| Crystal | Theory | Remark | ΔE for adatom–surface atom exchange [eV] |
|---|---|---|---|
| single Co adatom on Cu(100) with In in a quarter of its top layer | r2SCAN+rVV10 | the adatom is metastable, as it's lower once it enters or rearranges the surface; the added element's arrangement is assumed | -0.210 |